First-principles data

amorphous indium zinc oxide with an atomic In:Zn ratio of 5:1, In atom (bonded to 6 O; 2.56 Å from the defect) at interstitial H (charge -1; as a hydroxyl; nearest metals Zn at 2.4 Å, In at 2.6 Å, In at 2.6 Å, In at 2.7 Å and In at 2.9 Å); r²SCAN (remark: not checked against measurements; a learned potential made the glass; metals trap two of the electrons, and in HSE06 such forms are almost never as stable as charge +1; includes a lasting rearrangement of the glass; without the cell's charged background, about 0.2 eV higher per unit of positive charge; with the core hole its sign may differ); initial-state In 1s binding-energy shift (relative to its element's mean in the defect-free film) -0.29 eV; initial-state In 1s binding-energy shift (relative to the same atom without the defect) -0.47 eV